## reaction Co(tmeda)Cl2(g) + H2O2(g) → Co(s) + tmeda(g) + O2(g) + 2 HCl(g), tmeda: tetramethylethylenediamine
ωB97M-V with measured sublimation enthalpies results
remark: this method missed its lab check
reaction enthalpy at 298 K: 2.69 eV

## the reaction Ir(hfac)(CO)2(g) + 25/2 H2(g) → Ir(s) + 2 CO2(g) + 5 CH4(g) + 6 HF(g), hfac: hexafluoroacetylacetonate
ωB97M(2) with measured sublimation enthalpies results
remark: the same calculation in ωB97M-V missed its lab check
reaction enthalpy at 298 K: -9.03 eV

## the reaction Pt(acac)2(g) + 16 N2O(g) → Pt(s) + 10 CO2(g) + 7 H2(g) + 16 N2(g), acac: acetylacetonate
ωB97M(2) with measured sublimation enthalpies results
remark: the same calculation in ωB97M-V missed its lab check
reaction enthalpy at 298 K: -47.87 eV

## reaction Cu(hfac)(cod)(g) + 21/4 N2O(g) → Cu(s) + cod(g) + 5/4 CF4(g) + 7/2 CO2(g) + 1/4 CO(g) + 21/4 N2(g) + HF(g), cod: 1,5-cyclooctadiene, hfac: hexafluoroacetylacetonate
ωB97M(2) with measured sublimation enthalpies results
remark: the same calculation in ωB97M-V missed its lab check
reaction enthalpy at 298 K: -16.89 eV

## reaction 1/2 [NiCl2]2(g) + 5 SiH2Cl2(g) → NiSi(s) + 4 SiHCl3(g) + 3 H2(g)
ωB97M(2) with measured sublimation enthalpies and rev-vdW-DF2's formation energy of the solid results
remark: the same calculation in ωB97M-V missed its lab check
reaction enthalpy at 298 K: -3.30 eV

## the reaction Ti(CH3)2Cp2(g) + Si2H6(g) → TiSi2(s) + 2 CpH(g) + 1/2 C2H4(g) + 2 H2(g) + CH4(g)
CCSD(T) with measured sublimation enthalpies and rev-vdW-DF2's formation energy of the solid results
reaction enthalpy at 298 K: -0.56 eV

## reaction Rh(C2H4)2(acac)(g) + 47/4 O2(g) → Rh(s) + 9 CO2(g) + 15/2 H2O(g), acac: acetylacetonate
CCSD(T) with measured sublimation enthalpies results
reaction enthalpy at 298 K: -52.66 eV

## the reaction WBr5(g) + 5/2 CH3CH(CH3)OH(g) → W(s) + 5/2 CH3C(CH3)O(g) + 5 HBr(g)
CCSD(T) with measured sublimation enthalpies results
reaction enthalpy at 298 K: 1.75 eV

## the reaction 2 MoOCl4(g) + 2 SiH4(g) → MoSi2(s) + MoO2Cl2(g) + 3 Cl2(g) + 4 H2(g)
CCSD(T) with measured sublimation enthalpies and rev-vdW-DF2's formation energy of the solid results
reaction enthalpy at 298 K: 2.81 eV

## reaction Ni(CH2CHCH2)2(g) + 2 SiH3N(CH3)2(g) → NiSi2(s) + CH3CHCH2(g) + 2 HN(CH3)2(g) + CH2CCH2(g) + 2 H2(g)
ωB97M-V with measured sublimation enthalpies and rev-vdW-DF2's formation energy of the solid results
remark: this method missed its lab check
reaction enthalpy at 298 K: -1.20 eV

## reaction Mo((CH3)3CN)2(N(CH3)2)2(g) + 12 HCOOH(g) → Mo(s) + 2 CH3C(CH2)CH3(g) + 8 CO2(g) + 8 CO(g) + 13 H2(g) + 4 NH3(g)
ωB97M-V with measured sublimation enthalpies results
remark: this method missed its lab check
reaction enthalpy at 298 K: 4.20 eV

## reaction Cu(hfac)(vtms)(g) + 3 [Al(CH3)2Cl]2(g) → CuAl2(s) + Al(hfac)(CH3)2(g) + 3 Al(CH3)Cl2(g) + vtms(g) + 7/3 CH3CCH(g) + 35/6 H2(g), hfac: hexafluoroacetylacetonate, vtms: vinyltrimethylsilane, SiC5H12
CCSD(T) with measured sublimation enthalpies and rev-vdW-DF2's formation energy of the solid results
reaction enthalpy at 298 K: 8.24 eV

## the reaction NiCp2(g) + 43/4 O2(g) → Ni(s) + 10 CO2(g) + 7/2 H2(g) + 3/2 H2O(g)
ωB97M-V with measured sublimation enthalpies results
remark: this method missed its lab check
reaction enthalpy at 298 K: -46.90 eV

## the reaction Ru(dmpd)2(g) + 13 O3(g) → Ru(s) + 14 CO2(g) + 11 H2O(g), dmpd: 2,4-dimethylpentadienyl
ωB97M(2) with measured sublimation enthalpies results
remark: the same calculation in ωB97M-V missed its lab check
reaction enthalpy at 298 K: -108.26 eV

## the reaction 3 Al(CH3)3(g) + 1/2 [ScBr3]2(g) → Al3Sc(s) + 3 C2H6(g) + 3 CH3Br(g)
CCSD(T) with measured sublimation enthalpies and rev-vdW-DF2's formation energy of the solid results
reaction enthalpy at 298 K: 2.66 eV

## the reaction 5 MoOCl4(g) + 3 SiCl4(g) + 21 H2(g) → Mo5Si3(s) + 32 HCl(g) + 5 H2O(g)
ωB97M-V with measured sublimation enthalpies and rev-vdW-DF2's formation energy of the solid results
remark: this method missed its lab check
reaction enthalpy at 298 K: -0.29 eV

## reaction 2 Ni(EtCp)2(g) + 3 Al(C2H5)3(g) → Ni2Al3(s) + 4 cyclo[C(CHCH3)CHCHCHCH](g) + 9 C2H4(g) + 13/2 H2(g)
ωB97M-V with measured sublimation enthalpies and rev-vdW-DF2's formation energy of the solid results
remark: this method missed its lab check
reaction enthalpy at 298 K: 7.64 eV